1. Ce3 Er1 Eu1 N5 (space group No. 11): r2SCAN energy of formation -1.68 eV per atom
2. As3 In1 Pd3 (space group No. 29): r2SCAN+rVV10 energy of formation -0.38 eV per atom
3. Hg1 Sn1 Sr2 (space group No. 225): r2SCAN+rVV10 energy of formation -0.76 eV per atom
4. O1 Sn1 Zn1 (space group No. 1): r2SCAN+rVV10 energy of formation -0.92 eV per atom
5. BiSc2Se5 (space group C2/m): r2SCAN+rVV10 energy of formation -1.31 eV per atom
6. Al3 In1 N4 (space group No. 31): r2SCAN energy of formation -1.23 eV per atom
7. Hf4 Pt1 Si5 (space group No. 47), no spin: r2SCAN energy of formation -0.80 eV per atom
8. N2 Ta1 Ti2 (space group No. 166): r2SCAN energy of formation -1.33 eV per atom
9. triclinic perovskite BiNiO3: r2SCAN+U+rVV10 energy of formation -1.20 eV per atom
10. K1 La1 Si1 (space group No. 129): r2SCAN energy of formation -0.26 eV per atom
11. Gd2 Mg2 O5 (space group No. 11): r2SCAN energy of formation -3.32 eV per atom
12. NiCuAuSe (space group Immm): r2SCAN+rVV10 energy of formation -0.05 eV per atom
13. Fe11 O16 (space group No. 10): r2SCAN+U energy of formation -1.66 eV per atom
14. Na2 O13 W4 (space group No. 12): r2SCAN energy of formation -2.33 eV per atom [measured: Na2 O13 W4 (P-1): formation enthalpy = -4146 kJ/mol]
15. VPt2Al3 (space group Pmma): r2SCAN energy of formation -0.78 eV per atom
16. Ba1 Co2 O3 (space group No. 141): r2SCAN energy of formation -1.66 eV per atom